Computed values

Q: What does r²SCAN+rVV10 give for ZrOS in P213?
A: The bulk modulus is 147 GPa.

Q: What does r2SCAN give for Ni2CrS4 in Imma?
A: The bulk modulus is 86 GPa.

Task: estimate the r2SCAN result for Pr4CuS3 in I4/mmm.
Answer: bulk modulus 79 GPa

Q: What does r2SCAN give for ScWTc₂ intermetallic in Fm-3m, no. 225?
A: The bulk modulus is 231 GPa.